Crystal; Symmetry; Case; Method; Result
Al2CO; Ima2; (100) surface, 7.9 Å film; GGA-PBE; "mean NN distance 1.884 angstrom; separation of the film's two opposite outermost atomic planes 6.821 angstrom; shortest interatomic distance 1.807 angstrom"
Pt2TeS3; -; freestanding sheet; GGA-PBE; "mean NN distance 2.448 angstrom; thickness d from the bottommost to the topmost atom 3.348 angstrom; lattice parameter along the a axis 7.312 angstrom; mean separation ⟨d⟩ between tellurium and its 3 closest neighbors 2.694 angstrom; mean separation ⟨d⟩ between sulfur and its 3 closest neighbors 2.405 angstrom"